DFT results

formula; symmetry; system; functional; result; experimental value
GeSiSn₂Te₈; Pmmm; -; r2SCAN+rVV10; near-Fermi-level density of states (DOS, window half-width ≈ 0.4 eV) 0.679 states/eV per atom; -
PtReS₆Sn; P3m1; -; rev-vdW-DF2; "calculated density 6.466 g/cm3; average distance from each atom to its closest neighbor 2.462 angstrom; cell parameter a 3.545 angstrom; length of lattice vector c 16.34 angstrom; mean distance between the rhenium site and the 6 closest atoms 2.434 angstrom"; -
BrNNaTi; R3m; (112̄0) in-plane biaxial strain of -1%; PBEsol; "cell parameter a 3.284 angstrom; length of lattice vector c 19.84 angstrom; calculated density 4.397 g/cm3; average distance from each atom to its closest neighbor 2.335 angstrom; minimum distance from Na to its nearest neighbors 2.539 angstrom; maximum distance from Na to its first-shell neighbors 2.558 angstrom"; -
CaO₆Pb₂Te; Fm3̄m; -; PBE; "calculated density 7.706 g/cm3; average distance from each atom to its closest neighbor 2.168 angstrom; cell parameter a 8.361 angstrom; mean distance between the calcium site and the 6 closest atoms 2.251 angstrom"; CaO6Pb2Te (monoclinic): density = 7.888 g/cm³ (X-ray density)
Au₃KS₂; C2/m; at the lattice parameters of RbAu₃S₂; PBE; harmonic average of the effective mass of holes over crystal directions 1.503 m0; -
Bi2FeAlSe6; R3; -; PBEsol; V/N 24 Å^3/atom; -
ordered Ta₀.₅Nb₀.₅N; Imm2; -; MACE-MPA-0 (machine-learned potential); V/N 11 Å^3/atom; -
S₆Sn₂Ti; -; sheet; PBEsol; IP 6.3 eV; -